First-principles data

## As1 Ga1, oxygen atom occupying an arsenic lattice site next to a magnesium atom occupying a gallium lattice site (OAs–MgGa), charge -2, Cs symmetry, local vibrational mode: the 3rd highest of 3
DFT-r2SCAN results
share of the mode's kinetic energy (on the defect's Mg): 0.44
share of the mode's kinetic energy (on a Ga 1.92 Å from the defect's O, the higher in share of 2 such): 0.18
share of the mode's kinetic energy (on a Ga 1.92 Å from the defect's O, the lower in share of 2 such): 0.18
share of the mode's kinetic energy (on the defect's O): 0.09
angle of the motion from a ⟨100⟩ direction (for the defect's Mg): 20 degrees

## the aqueous oxidation of the Si-Ge bond of Si(OH)2-Ge on an edge of a ten-atom cage cut from silicon and capped with H, as on a (100) face, with Si elsewhere (a cluster model of SiGe) by H2O2, 3 further explicit waters, etchant at 1 mol/L, multistep oxidation
ωB97M-V/SMD//B3LYP-D4 results
remark: this method missed its lab check; in ωB97M-V/SMD it lies below a neighboring minimum, so is no barrier from that side
Gibbs energy of the first transition state relative to the separated reactants (Si-O forms and H transfer, 25 °C): 58.7 kJ/mol

## low quartz (SiO2), interstitial oxygen next to a zirconium atom occupying a silicon lattice site (O_i–Zr_Si), charge -1, spin 1/2, about C1 symmetry, nucleus: Zr with 5 O at 1.95 to 2.06 Å, part of the defect, 2.06 Å from the atom with the most spin
DD-PBE0 on HSE06 geometries results
quadrupole coupling eQVzz/h of ⁹¹Zr: -37.4 MHz
net spin on the atom (in its Voronoi cell): -0.027 electrons

## the reaction Rh(CH2CHCH2)(CO)2* + O* → Rh(CH2CHCH2)(CO)* + CO2* on Rh(111) precovered with 7.9 O per nm², 1.01 nm² cell
rev-vdW-DF2 results
remark: this method missed its lab check on clean surfaces' barriers; the layer rearranges into a higher form than its reference, and a lower one may exist; the search may have missed a lower arrangement of the layer
activation barrier from the separately adsorbed reactants: 1.33 eV

## polar orthorhombic (Pca21) Hf0.5Zr0.5O2 with Tm on 12.5% of the cation sites and compensating vacancies on 3.12% of the O sites, stress-free, one quasi-random Hf14Zr14Tm4O62 cell, single domain, axis 1 the long one and 3 along the polarization as counted from fluorite
DFT (LDA) results
remark: not checked against measurements
piezoelectric constant d31: 4.8 pm/V
piezoelectric constant d32: -3.9 pm/V
piezoelectric constant d15: 5.0 pm/V
piezoelectric constant d24: 14.7 pm/V

## amorphous In-Ga-Zn oxide (In:Ga:Zn = 1:4:1), O atom (neighbours Ga at 1.85 Å (which has 4 O), Ga at 1.87 Å (4 O), In at 2.28 Å (6 O); 2.49 Å from the defect) at an O vacancy (charge 0; the missing O was bonded to 2 Ga and 1 Zn; nearest metals Ga at 1.6 Å, Zn at 1.7 Å, Ga at 2.2 Å, Ga at 2.6 Å and In at 3.3 Å)
r2SCAN ΔSCF results
remark: not checked against measurements; a learned potential made the glass
core-level O 1s binding-energy shift (relative to its element's mean in the defect-free film): -0.13 eV

## MgAl2O4 spinel in Fd-3m, interstitial Si
r2SCAN with HSE06 band edges results
remark: a lower state may be missing
lowest stable charge: -2 e

## V_O + H near the HfO2/Ge(001) interface, interface 1 (upper Ge(001) against HfO2) + 0.4 Å into a-HfO2
DFT-HSE06 results
remark: one site in one model
net spin moment (charge state +3): 0.00 μB
length of the H atom's shortest bond, to Ge (charge state +3): 1.569 Å
intrinsic atomic orbital (IAO) charge of the H atom (charge state +3): -0.14 e